NaSrLaZn₃O₆ (P1) / r2SCAN / lattice contribution to the thermal conductivity along a at 300 K (Boltzmann transport, r2SCAN functional) 1.58 W/(m·K) / phonon thermal conductivity along b at 300 K from r²SCAN Boltzmann transport calculations 1.70 W/(m·K) / r2SCAN BTE lattice thermal conductivity along c at 300 K 2.02 W/(m·K) / thermal-conductivity-weighted median phonon mean free path at 300 K from r2SCAN BTE calculations 13.0 nm / isotopically pure average lattice thermal conductivity at 300 K (r2SCAN, BTE) 1.77 W/(m·K) / fractional four-phonon contribution to the inverse lifetime of heat-carrying phonons at 300 K from Boltzmann transport theory at the r2SCAN level 22.0 %
La₂MoO₆ (I4₁/acd) / r2SCAN / lattice contribution to the thermal conductivity along a at 300 K (Boltzmann transport, r2SCAN functional) 3.46 W/(m·K) / phonon thermal conductivity along b at 300 K from r²SCAN Boltzmann transport calculations 3.46 W/(m·K) / r2SCAN BTE lattice thermal conductivity along c at 300 K 2.43 W/(m·K) / thermal-conductivity-weighted median phonon mean free path at 300 K from r2SCAN BTE calculations 10.9 nm / isotopically pure average lattice thermal conductivity at 300 K (r2SCAN, BTE) 3.13 W/(m·K) / fractional four-phonon contribution to the inverse lifetime of heat-carrying phonons at 300 K from Boltzmann transport theory at the r2SCAN level 6.2 %
Ag₂BeGeO₄ (I-4) / r2SCAN / lattice contribution to the thermal conductivity along a at 300 K (Boltzmann transport, r2SCAN functional) 1.94 W/(m·K) / phonon thermal conductivity along b at 300 K from r²SCAN Boltzmann transport calculations 1.94 W/(m·K) / r2SCAN BTE lattice thermal conductivity along c at 300 K 1.25 W/(m·K) / thermal-conductivity-weighted median phonon mean free path at 300 K from r2SCAN BTE calculations 3.8 nm / isotopically pure average lattice thermal conductivity at 300 K (r2SCAN, BTE) 1.71 W/(m·K) / fractional four-phonon contribution to the inverse lifetime of heat-carrying phonons at 300 K from Boltzmann transport theory at the r2SCAN level 32.6 %
ordered CsCdIn₀.₅Al₀.₅Te₃ (C2) / r2SCAN / lattice contribution to the thermal conductivity along a at 300 K (Boltzmann transport, r2SCAN functional) 0.32 W/(m·K) / phonon thermal conductivity along b at 300 K from r²SCAN Boltzmann transport calculations 0.33 W/(m·K) / r2SCAN BTE lattice thermal conductivity along c at 300 K 0.15 W/(m·K) / thermal-conductivity-weighted median phonon mean free path at 300 K from r2SCAN BTE calculations 2.0 nm / isotopically pure average lattice thermal conductivity at 300 K (r2SCAN, BTE) 0.26 W/(m·K) / fractional four-phonon contribution to the inverse lifetime of heat-carrying phonons at 300 K from Boltzmann transport theory at the r2SCAN level 25.7 %
calcium indate (Fd-3m) / r2SCAN / lattice contribution to the thermal conductivity along a at 300 K (Boltzmann transport, r2SCAN functional) 14.69 W/(m·K) / phonon thermal conductivity along b at 300 K from r²SCAN Boltzmann transport calculations 14.69 W/(m·K) / r2SCAN BTE lattice thermal conductivity along c at 300 K 14.69 W/(m·K) / thermal-conductivity-weighted median phonon mean free path at 300 K from r2SCAN BTE calculations 145.2 nm / isotopically pure average lattice thermal conductivity at 300 K (r2SCAN, BTE) 14.73 W/(m·K) / fractional four-phonon contribution to the inverse lifetime of heat-carrying phonons at 300 K from Boltzmann transport theory at the r2SCAN level 4.0 %
GdLuO₃ (C2) / r2SCAN (remark: without scattering by spins) / lattice contribution to the thermal conductivity along a at 300 K (Boltzmann transport, r2SCAN functional) 9.45 W/(m·K) / phonon thermal conductivity along b at 300 K from r²SCAN Boltzmann transport calculations 9.40 W/(m·K) / r2SCAN BTE lattice thermal conductivity along c at 300 K 9.59 W/(m·K) / isotopically pure average lattice thermal conductivity at 300 K (r2SCAN, BTE) 9.73 W/(m·K) / r2SCAN Boltzmann-transport lattice thermal conductivity κl along the best-conducting direction at 300 K 10.28 W/(m·K)
ordered Sn₀.₅Ge₀.₅Te (Cc) / r2SCAN / lattice contribution to the thermal conductivity along a at 300 K (Boltzmann transport, r2SCAN functional) 1.38 W/(m·K) / phonon thermal conductivity along b at 300 K from r²SCAN Boltzmann transport calculations 1.61 W/(m·K) / r2SCAN BTE lattice thermal conductivity along c at 300 K 1.64 W/(m·K) / thermal-conductivity-weighted median phonon mean free path at 300 K from r2SCAN BTE calculations 9.2 nm / isotopically pure average lattice thermal conductivity at 300 K (r2SCAN, BTE) 1.47 W/(m·K) / fractional four-phonon contribution to the inverse lifetime of heat-carrying phonons at 300 K from Boltzmann transport theory at the r2SCAN level 14.4 %
Cs₄NiPdSbP₃ (Imm2) / r2SCAN / lattice contribution to the thermal conductivity along a at 300 K (Boltzmann transport, r2SCAN functional) 0.34 W/(m·K) / phonon thermal conductivity along b at 300 K from r²SCAN Boltzmann transport calculations 0.30 W/(m·K) / r2SCAN BTE lattice thermal conductivity along c at 300 K 0.22 W/(m·K) / thermal-conductivity-weighted median phonon mean free path at 300 K from r2SCAN BTE calculations 9.2 nm / isotopically pure average lattice thermal conductivity at 300 K (r2SCAN, BTE) 0.29 W/(m·K) / fractional four-phonon contribution to the inverse lifetime of heat-carrying phonons at 300 K from Boltzmann transport theory at the r2SCAN level 19.1 %
copper aluminum oxide (I-4m2) / r2SCAN / lattice contribution to the thermal conductivity along a at 300 K (Boltzmann transport, r2SCAN functional) 27.94 W/(m·K) / phonon thermal conductivity along b at 300 K from r²SCAN Boltzmann transport calculations 27.94 W/(m·K) / r2SCAN BTE lattice thermal conductivity along c at 300 K 27.79 W/(m·K) / thermal-conductivity-weighted median phonon mean free path at 300 K from r2SCAN BTE calculations 34.1 nm / isotopically pure average lattice thermal conductivity at 300 K (r2SCAN, BTE) 28.22 W/(m·K) / fractional four-phonon contribution to the inverse lifetime of heat-carrying phonons at 300 K from Boltzmann transport theory at the r2SCAN level 18.9 %; vs measured: CuAlO2 (delafossite, R-3m): thermal conductivity = 3.5 W/(m K) (298 K)
NbRhGe (Pnma) / r2SCAN+rVV10 (remark: without scattering by electrons; metallic, and in good metals electrons carry most of the heat; the lattice part leaves out scattering by electrons, so may be too high) / lattice contribution to the thermal conductivity along a at 300 K (Boltzmann transport, r2SCAN functional) 10.53 W/(m·K) / phonon thermal conductivity along b at 300 K from r²SCAN Boltzmann transport calculations 9.15 W/(m·K) / r2SCAN BTE lattice thermal conductivity along c at 300 K 10.52 W/(m·K) / isotopically pure average lattice thermal conductivity at 300 K (r2SCAN, BTE) 10.15 W/(m·K) / r2SCAN Boltzmann-transport lattice thermal conductivity κl along the best-conducting direction at 300 K 10.53 W/(m·K)
HoScS₃ (Pnma) / r2SCAN / lattice contribution to the thermal conductivity along a at 300 K (Boltzmann transport, r2SCAN functional) 2.27 W/(m·K) / phonon thermal conductivity along b at 300 K from r²SCAN Boltzmann transport calculations 2.06 W/(m·K) / r2SCAN BTE lattice thermal conductivity along c at 300 K 1.87 W/(m·K) / thermal-conductivity-weighted median phonon mean free path at 300 K from r2SCAN BTE calculations 12.7 nm / isotopically pure average lattice thermal conductivity at 300 K (r2SCAN, BTE) 2.08 W/(m·K) / fractional four-phonon contribution to the inverse lifetime of heat-carrying phonons at 300 K from Boltzmann transport theory at the r2SCAN level 14.5 %
ordered ZnSn₀.₅Si₀.₅As₂ (I-4) / r2SCAN / lattice contribution to the thermal conductivity along a at 300 K (Boltzmann transport, r2SCAN functional) 15.12 W/(m·K) / phonon thermal conductivity along b at 300 K from r²SCAN Boltzmann transport calculations 15.12 W/(m·K) / r2SCAN BTE lattice thermal conductivity along c at 300 K 14.59 W/(m·K) / thermal-conductivity-weighted median phonon mean free path at 300 K from r2SCAN BTE calculations 211.4 nm / isotopically pure average lattice thermal conductivity at 300 K (r2SCAN, BTE) 15.43 W/(m·K) / fractional four-phonon contribution to the inverse lifetime of heat-carrying phonons at 300 K from Boltzmann transport theory at the r2SCAN level 9.1 %
wurtzite-derived beryllium silicon nitride / r2SCAN / lattice contribution to the thermal conductivity along a at 300 K (Boltzmann transport, r2SCAN functional) 150.31 W/(m·K) / phonon thermal conductivity along b at 300 K from r²SCAN Boltzmann transport calculations 144.57 W/(m·K) / r2SCAN BTE lattice thermal conductivity along c at 300 K 152.57 W/(m·K) / thermal-conductivity-weighted median phonon mean free path at 300 K from r2SCAN BTE calculations 205.0 nm / isotopically pure average lattice thermal conductivity at 300 K (r2SCAN, BTE) 154.75 W/(m·K) / fractional four-phonon contribution to the inverse lifetime of heat-carrying phonons at 300 K from Boltzmann transport theory at the r2SCAN level 1.8 %
alpha-MnTe (P63/mmc) / r2SCAN+rVV10 (remark: without scattering by spins) / lattice contribution to the thermal conductivity along a at 300 K (Boltzmann transport, r2SCAN functional) 1.81 W/(m·K) / phonon thermal conductivity along b at 300 K from r²SCAN Boltzmann transport calculations 1.81 W/(m·K) / r2SCAN BTE lattice thermal conductivity along c at 300 K 2.85 W/(m·K) / isotopically pure average lattice thermal conductivity at 300 K (r2SCAN, BTE) 2.17 W/(m·K) / r2SCAN Boltzmann-transport lattice thermal conductivity κl along the best-conducting direction at 300 K 2.85 W/(m·K); vs measured: thermal conductivity = 0.013 W/(cm K) (298 K, stoichiometric)